Computed values

When a selenium atom occupying an arsenic lattice site (site 8 of 8) in Sc3B5As8 in Pm (1 in 16) is calculated with PBEsol, the lattice parameter a is 5.645 angstrom, the unit cell dimension b is 3.339 angstrom, the c-axis lattice parameter is 14.31 angstrom, the ⟨d⟩ from the doped site to its 2 NNs is 2.335 angstrom and the lattice volume change on a per-atom basis is 1.017 %. When an arsenic atom occupying a selenium lattice site (next to 1 Mo and 2 W) in a sheet of WMoS2Se2 (1 in 12) is calculated with r2SCAN, the lattice parameter a is 3.257 angstrom, the unit cell dimension b is 5.642 angstrom, the z_max − z_min of the atomic positions is 3.254 angstrom, the ⟨d⟩ from the doped site to its 3 NNs is 2.551 angstrom and the relative variation of the area per atom is 0.480 %. When ordered Ga0.5Al1.5O3 in Cm is calculated with PBE, the lattice parameter a is 12.06 angstrom, the unit cell dimension b is 2.969 angstrom, the c-axis lattice parameter is 5.735 angstrom, the density is 4.113 g/cm^3, the average nearest-neighbor distance is 1.834 angstrom and the lattice parameter β (conventional cell) is 104.1 degrees. When HgZnSeTe in R3m is calculated with PBE, the lattice parameter a is 4.369 angstrom, the c-axis lattice parameter is 21.70 angstrom, the density is 6.561 g/cm^3, the average nearest-neighbor distance is 2.641 angstrom and the shortest nearest-neighbor distance is 2.611 angstrom. When Hf2TiS6 in C2/m is calculated with PBE+D3(BJ), the lattice parameter a is 12.90 angstrom, the unit cell dimension b is 3.528 angstrom and the c-axis lattice parameter is 8.331 angstrom. We ran PBEsol on Ti3InN in Pm-3m and found that its lattice parameter a is 4.150 angstrom, its density is 6.331 g/cm^3, its average nearest-neighbor distance is 2.247 angstrom and its mean nearest-neighbour (NN) distance of titanium for a coordination number of 2 is 2.075 angstrom. As measured, it has a = 4.19 Å (perovskite) and a density of 6.15 g/cm³ (cubic, X-ray density). When HfSnS4 in P-3m1 is calculated with r²SCAN+D3(BJ), the lattice parameter a is 3.639 angstrom and the c-axis lattice parameter is 11.81 angstrom. We ran r2SCAN on a sulfur atom occupying a carbon lattice site in rock-salt VC in Fm-3m (1 in 16) and found that its lattice parameter a is 4.197 angstrom, its ⟨d⟩ from the doped site to its 6 NNs is 2.310 angstrom and its lattice volume change on a per-atom basis is 3.601 %. We ran PBE on an arsenic atom occupying a germanium lattice site in ordered Si0.5Ge0.5 in Imm2 (under -1.2% of biaxial strain in the (110) plane, 1 in 16) and found that its lattice parameter a is 3.921 angstrom, its unit cell dimension b is 4.006 angstrom, its c-axis lattice parameter is 5.545 angstrom, its ⟨d⟩ from the doped site to its 4 NNs is 2.451 angstrom and its lattice volume change on a per-atom basis is 0.380 %. We ran PBE on Cu2HgSiSe4 in I-4 and found that its lattice parameter a is 5.730 angstrom and its c-axis lattice parameter is 11.47 angstrom. When Ni substituting for Pt in PtHg2 in P4/mmm (1 in 8) is calculated with r2SCAN, the lattice parameter a is 4.760 angstrom, the c-axis lattice parameter is 2.948 angstrom, the ⟨d⟩ from the doped site to its 10 NNs is 2.779 angstrom and the lattice volume change on a per-atom basis is -1.417 %. When calcite-type ScBO3 is calculated with PBEsol, the lattice parameter a is 4.765 angstrom and the c-axis lattice parameter is 15.22 angstrom. In the lab, it shows a = 4.75, c = 15.27 Å (calcite type).